| compound | space group | case | method | result |
|---|---|---|---|---|
| ordered Zr1.5Ti1.5Te2 | #38 | uniaxial [100] strain of +2% | r2SCAN+D3(BJ) | longest distance from Ti to its first shell of neighbours 3.641 Å; mean transverse strain -0.314 % |
| Ti3MoIr2 | #65 | - | DFT (r2SCAN) | longest distance from Ti to its first shell of neighbours 2.705 Å |
| TiRh5 | Cmmm | +2% uniaxial strain along [001] | DFT (r2SCAN) | longest distance from Ti to its first shell of neighbours 2.731 Å; mean transverse strain -0.637 % |
| beta-Bi2Ti4O11 | - | uniaxial [010] strain of -1% | hybrid DFT (HSE06) | longest distance from Ti to its first shell of neighbours 2.292 Å; mean transverse strain 0.419 % |
| SrTiO3 | #11 | uniaxial [001] strain of -3% | DFT (r2SCAN) | longest distance from Ti to its first shell of neighbours 2.018 Å |
| Ti3Ru | #71 | under biaxial strain of +1% in the (001) plane | DFT (r2SCAN) | longest distance from Ti to its first shell of neighbours 3.329 Å; strain normal to the (001) plane -0.755 % |